DFT results

Calculations on P42/nmc-phase HfO$_2$ whose cation sites are 12.5% Y and whose O sites are 3.12% vacant, the vacancies compensating the dopant (Hf$_{28}$Y$_4$O$_{62}$ SQS supercell, one configuration, matched to the polar phase's (001) plane at 0% biaxial strain, own lowest-energy orientation) with HSE06 on r²SCAN+rVV10 geometries (remark: not checked against measurements; the tetragonal cell is distorted, and is tetragonal only on average) yield a ΔE$_{HOMO}$ relative to the polar Pca2_1 film, aligned at the anions of -0.01 eV and an E$_{CBM}$ − E$_{CBM}$(polar Pca21 film), aligned at the anions of 0.51 eV. Calculations on Mg:HfO$_2$ in the antipolar Pbca phase, 3.12 cation% Mg, with compensating V_O on 1.56% of O sites (Hf$_{31}$MgO$_{63}$ SQS supercell, one configuration, matched to the polar phase's (001) plane at +2% biaxial strain, own lowest-energy orientation) with HSE06 on r²SCAN+rVV10 geometries (remark: not checked against measurements) yield a ΔE$_{HOMO}$ relative to the polar Pca2_1 film, aligned at the anions of -0.06 eV and an E$_{CBM}$ − E$_{CBM}$(polar Pca21 film), aligned at the anions of 0.14 eV. Calculations on Ca:Hf$_{0.5}$Zr$_{0.5}$O$_2$ in the antipolar Pbca phase, 6.25 cation% Ca, with compensating V_O on 3.12% of O sites (Hf$_{15}$Zr$_{15}$Ca$_2$O$_{62}$ SQS supercell, one configuration, matched to the polar phase's (001) plane at +2% biaxial strain, own lowest-energy orientation) with HSE06 on r²SCAN+rVV10 geometries (remark: not checked against measurements) yield a ΔE$_{HOMO}$ relative to the polar Pca2_1 film, aligned at the anions of -0.13 eV and an E$_{CBM}$ − E$_{CBM}$(polar Pca21 film), aligned at the anions of 0.18 eV.